Computed values

## Mg3Ir2Ag in #123, (110) surface plane, film 9.0 angstroms in thickness
r2SCAN results
DOS within ~0.2 eV of EF: 0.415 states/eV per atom

## antiferrodistortive strontium titanium oxide
G0W0+BSE results
Eb^exc of the direct-exciton ground state: 0.400 eV
refractive index n at 589 nm with electron-hole interaction: 2.404
experiment: SrTiO3 (Pm-3m): refractive index = 2.417 (at 580 nm)

## InP, (100) film, about 14 Å thick, with Sb for the outermost P
r2SCAN results
electron affinity χ: 3.8 eV

## CdZnI4 in P-4m2
DSH results
calculated largest eigenvalue gap in the neighborhood of the Fermi level: 4.245 eV
calculated HOMO-LUMO gap: 4.245 eV

## H4MnPO5F in #2, neutral v_H center (site 2 of 4), 24 atoms per supercell, pure elements as reference
HSE06 results
remark: doubtful: it includes the strain energy of another functional's geometry
E_f: 1.7 eV

## Ti3Pd4 in I4/mmm
PBEsol results
softest optical mode frequency at q = 0 (negative if unstable): 81.20 cm⁻¹

## MgHf4S8 in #12, neutral v_Hf center (site 2 of 2), 26 atoms/cell
r2SCAN+SOC results
DOS within ~0.4 eV of EF: 0.009 states/eV per atom

## SrAu8Ag3 in #8, Li_Ag center (next to 3 Ag, 12 Au and 1 Sr), sublattice concentration 1/9
AM05 results
remark: doubtful: it includes the strain energy of another functional's geometry
substitutional energy: -0.8 eV

## Cs2Mg2KTlTe4 in #8
PET-OMAD-S (machine-learned potential) results
remark: doubtful: the cell and its end members may not have kept one structure
energy relative to the composition-weighted average of CsMgTlTe2 and CsMgKTe2 in their C2/m forms: 6.334 meV per atom

## ruthenium dinitride (RuN2) in #58
optPBE-vdW results
average volume per atom: 9 Å3/atom

## Zn3Ga2Ge3N8 in Cmm2, Pb substituting for Ga (site 1 of 2), 1 in 4
PBEsol results
substitutional energy: 3.5 eV

## CrB-type HfAl in #63, (110) surface plane, film 12.3 angstroms in thickness
r2SCAN results
surface formation energy: 2.3 J/m^2

## InAl2C in #194, (10-10) surface plane, film 10.8 angstroms in thickness
HISS results
calculated electronic band gap: 0.0 eV

## Ti3Pd5 in #123, Cr_Ti center (next to 10 Pd and 4 Ti), sublattice concentration 1/12
TM results
remark: doubtful
M_tot per cell: 2.427 Bohr magnetons

## Pt2ZnGa2 in P-3m1, Cu substituting for Zn, 1 in 6
WC results
remark: doubtful: it includes the strain energy of another functional's geometry
substitutional energy: 0.8 eV

## zirconium (Zr) in #225, (110) surface plane, film 14.2 angstroms in thickness
PBEsol+SOC results
DOS within ~0.2 eV of EF: 1.512 states/eV per atom

## L10 NiFe, (110) surface plane, film 5.2 angstroms in thickness
PBEsol results
vacuum work function: 4.8 eV

## La3Pt4Zn4 in #12, neutral La_i center, 33 atoms/cell
rev-vdW-DF2 results
DOS within ~0.4 eV of EF: 0.543 states/eV per atom

## FeNb2S6 in C2/m, sheet, 2 layers
r2SCAN results
net magnetic moment μ: 0.3 μB/atom

## IrCo2Pt in P4/nmm, (100) surface, 7.4 Å film
MS-PBEl results
calculated electronic band gap: 0.0 eV

## Nb2FePd in #123, (110) surface plane, film 4.0 angstroms in thickness
HISS results
DOS within ~0.2 eV of EF: 0.660 states/eV per atom

## Sc4Ru2PdGa in #166
PBEsol results
E_f: -0.7 eV per atom

## CoNiZnGe in #216
r2SCAN+rVV10 results
E_f: -0.2 eV per atom

## U2Co3Si in #194, (10-10) surface plane, film 4.4 angstroms in thickness
rVV10 results
DOS within ~0.2 eV of EF: 1.740 states/eV per atom
spin polarization around the Fermi energy: 44.04 %
maximum local spin moment: 1.698 Bohr magnetons